Copper incorporated on the nickel sublattice (Cu_Ni) in Ni2CoRuSi8 (Fmmm, orthorhombic) (1 in 4) was studied in r2SCAN+SOC, where its DOS within ~0.4 eV of EF equals 0.244 states/eV per atom.

Within DFT-PBEsol, rhodium incorporated on the niobium sublattice (Rh_Nb) in CuAu-type IrNb (25% Rh) is found to have a DOS within ~0.4 eV of EF of 0.578 states/eV per atom.

Manganese incorporated on the silicon sublattice (Mn_Si) in NiSi (nickel monosilicide) (Pmmn, orthorhombic) (1 in 16) was studied in DFT-HSE06 (remark: doubtful: it relaxed to a cell whose proportions differ from the given one's by over 8%), where its DOS within ~0.4 eV of EF equals 0.170 states/eV per atom, its spin polarization near EF equals -2.10 %, its total spin magnetic moment of the cell equals 4.801 μ_B and its largest atomic spin magnetic moment equals 4.134 μ_B.

Gallium incorporated on the titanium sublattice (Ga_Ti) in AlTi3C (Pm-3m, cubic) (1 in 24) was studied in DFT-HSE06, where its DOS within ~0.4 eV of EF equals 0.447 states/eV per atom.

Within vdW-DF3-opt2, lithium incorporated on the germanium sublattice (Li_Ge) (site 2 of 2) in ScGe2BiSe5 (P3m1, trigonal) (1 in 8) is found to have a DOS within ~0.4 eV of EF of 0.168 states/eV per atom.

Within r2SCAN+rVV10, Hg substituting for In (9-fold site) in Y3PtIn5 (P31m) (1 in 15) is found to have a DOS within ~0.4 eV of EF of 0.293 states/eV per atom.

MgRh2Zn (P4/mmm) was studied in optPBE-vdW, where its DOS within ~0.4 eV of EF equals 0.818 states/eV per atom.

Within SOGGA11, AgRaLiAs2 (I-4m2, tetragonal) is found to have a DOS within ~0.4 eV of EF of 0.241 states/eV per atom.

ZnAg2F5 (Cc, monoclinic) was studied in GAM, where its DOS within ~0.4 eV of EF equals 0.441 states/eV per atom.

Silver incorporated on the molybdenum sublattice (Ag_Mo) in Mo6Ta2Ti (P-31m, trigonal) (1 in 18) was studied in DFT (LDA), where its DOS within ~0.4 eV of EF equals 0.764 states/eV per atom.

Nb3B2 (P4/mbm, tetragonal) was studied in optB88-vdW, where its DOS within ~0.4 eV of EF equals 0.313 states/eV per atom.

Within r2SCAN+SOC, AgTaHf2 (Ama2, orthorhombic) is found to have a DOS within ~0.4 eV of EF of 0.733 states/eV per atom.

PdTiTe4 (P-3m1, trigonal) was studied in rev-vdW-DF2, where its DOS within ~0.4 eV of EF equals 0.589 states/eV per atom.

Within rev-vdW-DF2, Ti6NbZrSi8 (P2/m, monoclinic) is found to have a DOS within ~0.4 eV of EF of 0.603 states/eV per atom.

Within HISS, nitrogen incorporated on the oxygen sublattice (N_O) in anti-CdI2-type dititanium oxide (P-3m1, trigonal) (1 in 9) is found to have a DOS within ~0.4 eV of EF of 0.216 states/eV per atom.

Ta3Re3S11Cl (P-1) (far pair) was studied in rMS-RPBEl, where its DOS within ~0.4 eV of EF equals 0.260 states/eV per atom.

A neutral barium vacancy (V_Ba) in Pd6Ba2BSb (C2/m, monoclinic) (30-atom cell) was studied in DFT-HSE06, where its DOS within ~0.4 eV of EF equals 0.379 states/eV per atom.

A neutral iridium vacancy (V_Ir) in Al4Ni2IrRu (R-3m, rhombohedral) (32-atom cell) was studied in DFT-r2SCAN, where its DOS within ~0.4 eV of EF equals 0.386 states/eV per atom.

TiZr2Co2Ge4 (Cm, monoclinic) was studied in DFT-HSE06, where its DOS within ~0.4 eV of EF equals 0.423 states/eV per atom.

A neutral Ni-on-Mo antisite in Mo2RhNi (Pmmm) (32-atom cell) was studied in DFT-HSE06, where its DOS within ~0.4 eV of EF equals 0.596 states/eV per atom.

Within DFT-r2SCAN, Sn4GeSi3 (P1, triclinic) is found to have a DOS within ~0.4 eV of EF of 0.063 states/eV per atom.

Within DFT-HSE06, Ni6RhCr (P-6m2, hexagonal) is found to have a DOS within ~0.4 eV of EF of 0.334 states/eV per atom, a spin polarization near EF of -11.33 % and a largest atomic spin magnetic moment of 3.640 μ_B.

Cu4BaAs2 (R-3m, rhombohedral) was studied in DFT-r2SCAN, where its DOS within ~0.4 eV of EF equals 0.240 states/eV per atom.

Neutral lithium at an interstitial site (Li_i) in HfSrP2 (R3m, rhombohedral) (28-atom cell) was studied in TASK, where its DOS within ~0.4 eV of EF equals 0.153 states/eV per atom.